Computed values

Formula, Symmetry, System, Functional, Substitution energy [eV]
trigonal YAuSi, "P31m, #157", "Li substitutional on Au, 1 of 9 replaced", GGA-PBEsol, 0.4